Simulation summary

yttrium scandium zirconium arsenide YSc$_{2}$ZrAs$_{4}$ [P2/m]; DFT (r2SCAN); formation energy from the elements -1.6 eV/atom
barium gold zinc germanide Ba$_{2}$AuZn$_{3}$Ge$_{4}$ [P$\bar{4}$m2]; DFT (r2SCAN); perceptual lightness L* 75; a* coordinate in CIELAB color space 1; colour coordinate b* -4; chroma (C*$_{ab}$) 5